Q: What does HSE06 ΔSCF on r2SCAN geometries give for an O atom (neighbours Ga at 1.88 Å (which has 4 O), In at 2.12 Å (5 O), In at 2.20 Å (5 O), In at 2.51 Å (5 O); 2.2 Å from the defect) at an O vacancy holding one H (charge +1; as H on metal; the missing O was bonded to 2 In and 1 Ga; nearest metals Ga at 1.8 Å, In at 2.3 Å, In at 2.4 Å, Ga at 3.3 Å and Zn at 3.4 Å) in amorphous InGaZnO4 of low density (4.75 g/cm³) (remark: not checked against measurements; a learned potential made the glass; without the cell's charged background, about 0.2 eV higher per unit of positive charge)?
A: The O 1s XPS binding energy shift vs. the mean over O atoms in the defect-free film is 0.70 eV.

Task: estimate the r2SCAN on HSE06 geometries result for the hafnium-vacancy pair (Hf_Si–v_O) in alpha-quartz SiO2 [#154] (charge +1, spin 1/2, about C1 symmetry, nucleus: Hf with 3 O at 1.88 Å, part of the defect, 3.02 Å from the atom with the most spin) (remark: this charge is never the stable one; the isotropic part lacks core polarization).
Answer: isotropic hyperfine coupling constant of ¹⁷⁷Hf 382 MHz and axial hyperfine constant b of hafnium-177 with A∥ = a + 2b 24.8 MHz